Computed values

1. a-InGaZnO4 at a low density of 4.75 g/cm³, Ga atom (bonded to 4 O at 1.81 to 1.95 Å), undefected host, quenched structure no. 1: LAK on r2SCAN geometries (remark: such values missed their lab check; a learned potential made the glass) quadrupole coupling C_Q of ⁷¹Ga 24.9 MHz